DFT results

PBEsol gives the band of the Si-H stretch of SiH bonded to three Si (one mode per cell) at the reacting site after the step GeH4(g) → GeH3* + H* (at the two atoms of one dimer (bare Si and bare Si)) on clean Si(001)-2×1 (2.4 nm² cell) (remark: the product may have lower forms) a harmonic vibrational wavenumber ν̃ of 2088 1/cm.